First-principles data

At the RPBE ΔSCF on r2SCAN+rVV10 geometries level, a Xe atom (bonded to Pt of the surface) of reacted XeF2 (split into Xe (on Pt) and 2 × F (on Pt)) on bare Pt(111) slab (at a coverage of 0.94/nm²) (remark: its lab check passed, but had no case like this; other products may be lower) shows a BE(Xe 3d5/2) relative to the Fermi edge with single-line experimental calibration of 668.82 eV.